Within CCSD(T)//ωB97X-D3(BJ), the gas-phase ion-pair formation e⁻ + AlCl(AsH3) → AlCl⁻ + AsH3⁺ + e⁻ (remark: not checked against measurements) is found to have a thermodynamic threshold energy at 0 K of 9.59 eV.

Within r²SCAN-D4//ωB97X-D3(BJ), the gas-phase dissociative ionization e⁻ + n-Si4H10 → SiH3SiHSiH2SiH3 + H⁺ + 2 e⁻ (parent molecule: tetrasilane) (remark: not checked against measurements) is found to have a thermodynamic threshold energy at 0 K of 17.06 eV.

Within PBE0-D3(BJ)//ωB97X-D3(BJ), the gas-phase dissociative ionization e⁻ + Co(MeCp) → Co⁺ + MeCp + 2 e⁻ (remark: not checked against measurements) is found to have a thermodynamic threshold energy at 0 K of 10.29 eV.

Within PBE0-D3(BJ)//ωB97X-D3(BJ), the gas-phase dissociative electron attachment e⁻ + CrO2H(OiPr) → CrO2(OiPr) + H⁻ (remark: not checked against measurements; the double hybrid and the other functionals disagree) is found to have a thermodynamic threshold energy at 0 K of 1.53 eV.

Within PBE0-D3(BJ)//ωB97X-D3(BJ), the gas-phase dissociative ionization e⁻ + Si(allyl)(OMe)3 → Si(allyl)(OMe)2⁺ (rearranged) + OCH3 + 2 e⁻ (remark: not checked against measurements) is found to have a thermodynamic threshold energy at 0 K of 10.90 eV.

the gas-phase dissociative ionization e⁻ + GaMe(vinyl) → GaMe + C2H3⁺ + 2 e⁻ was studied in ωB97M-V//ωB97X-D3(BJ) (remark: not checked against measurements), where its thermodynamic threshold energy at 0 K equals 10.17 eV.

Within PBE0-D3(BJ)//ωB97X-D3(BJ), the gas-phase dissociative electron attachment e⁻ + Cr(acac) → Cr + acac⁻ (acac: acetylacetonato) (remark: not checked against measurements) is found to have a thermodynamic threshold energy at 0 K of 0.62 eV.

the gas-phase dissociative electron attachment e⁻ + AcOMe → OAc⁻ + CH3 (parent molecule: methyl acetate) was studied in PBE0-D3(BJ)//ωB97X-D3(BJ) (remark: not checked against measurements), where its thermodynamic threshold energy at 0 K equals 0.52 eV.